Calculations on Bi3 La1 O13 Pb1 Si3 (space group #173) (temperature: 300) with DFT-r2SCAN yield a lattice thermal conductivity κ_L in the c direction at 300 K from the phonon BTE with the r2SCAN functional of 0.88 W/(m K). Calculations on As1 Hg1 P1 (space group #33) (temperature: 300) with r2SCAN+rVV10 yield a lattice thermal conductivity κ_L in the c direction at 300 K from the phonon BTE with the r2SCAN functional of 1.30 W/(m K). Calculations on Mg2 O8 Pt3 (space group #12) (temperature: 300) with DFT-r2SCAN yield a lattice thermal conductivity κ_L in the c direction at 300 K from the phonon BTE with the r2SCAN functional of 40.47 W/(m K). Calculations on As3 Ga1 Sn1 Zn1 (space group #8) (temperature: 300) with r2SCAN+rVV10 yield a lattice thermal conductivity κ_L in the c direction at 300 K from the phonon BTE with the r2SCAN functional of 17.49 W/(m K). With DFT-r2SCAN, we obtain for B4 Nb3 O16 Ta1 (space group #115) (temperature: 300) a lattice thermal conductivity κ_L in the c direction at 300 K from the phonon BTE with the r2SCAN functional of 39.10 W/(m K). With r2SCAN+rVV10, we obtain for AuS (space group P21/c) (temperature: 300) a lattice thermal conductivity κ_L in the c direction at 300 K from the phonon BTE with the r2SCAN functional of 8.01 W/(m K). Calculations on O5 P1 Ta1 (space group #85) (temperature: 300) with r2SCAN+rVV10 yield a lattice thermal conductivity κ_L in the c direction at 300 K from the phonon BTE with the r2SCAN functional of 10.31 W/(m K). Calculations on Be1 S3 Si1 (space group #132) (temperature: 300) with DFT-r2SCAN yield a lattice thermal conductivity κ_L in the c direction at 300 K from the phonon BTE with the r2SCAN functional of 20.11 W/(m K). With DFT-r2SCAN, we obtain for N4 Si3 (space group #10) (temperature: 300) a lattice thermal conductivity κ_L in the c direction at 300 K from the phonon BTE with the r2SCAN functional of 113.61 W/(m K). In experiments on N4 Si3 (β, P63/m), the thermal conductivity is 180 W/(m K) (along c, from thermal diffusivity). With DFT-r2SCAN, we obtain for MgAl2O4 spinel (temperature: 300) a lattice thermal conductivity κ_L in the c direction at 300 K from the phonon BTE with the r2SCAN functional of 35.82 W/(m K). Experimentally, MgAl2O4 (Fd-3m) has a thermal conductivity of 14.6 W/(m K) (spinel, 298 K). With DFT-r2SCAN, we obtain for ZrSnTe3 (space group Fddd) (temperature: 300) a lattice thermal conductivity κ_L in the c direction at 300 K from the phonon BTE with the r2SCAN functional of 0.93 W/(m K). Calculations on Bi1 Ge1 Te3 (space group #148) (temperature: 300) with r2SCAN+rVV10 yield a lattice thermal conductivity κ_L in the c direction at 300 K from the phonon BTE with the r2SCAN functional of 0.74 W/(m K). Calculations on Nd2NiPdO5 (space group P2/m) (temperature: 300) with DFT-r2SCAN yield a lattice thermal conductivity κ_L in the c direction at 300 K from the phonon BTE with the r2SCAN functional of 6.81 W/(m K). With r2SCAN+rVV10, we obtain for AgAuSiSe3 (space group Cc) (temperature: 300) a lattice thermal conductivity κ_L in the c direction at 300 K from the phonon BTE with the r2SCAN functional of 0.92 W/(m K). With r2SCAN+rVV10, we obtain for zinc-blende InP (temperature: 300, grain: 20) a lattice thermal conductivity κ_L in the c direction at 300 K from the phonon BTE with the r2SCAN functional of 70.12 W/(m K). In the lab, it shows a thermal conductivity of 70 W/(m K) (cubic). Calculations on ordered W0.5Mo0.5S2 (space group #187) (temperature: 300) with r2SCAN+rVV10 yield a lattice thermal conductivity κ_L in the c direction at 300 K from the phonon BTE with the r2SCAN functional of 1.79 W/(m K) and an increase in lattice thermal conductivity on isotopic purification at 300 K (dispersion-corrected r2SCAN) of 27.7 %.